Compound  Space group  Case  Theory  Result
HfZr3O8  #25  -1.2% uniaxial strain along [001]  PET-OMAD-S+D3(BJ) (machine-learned potential)  volume per atom 10.7 Å³/atom
B1 scandium mononitride  -  -  WC  near-Fermi-level density of states (DOS, window half-width ≈ 0.2 eV) 0.030 states/eV per atom